Calculated properties

| crystal | symmetry | system | theory | heat of solution of Hf on Ta's site [eV] | heat of solution of Hf on Ta's site at saturation [eV] | change of volume by one atom of Hf on Ta's site [Å³] |
|---|---|---|---|---|---|---|
| beta-Ta | #136 | dilute Hf impurity | DFT-r2SCAN | 0.18 | 0.18 | 3.0 |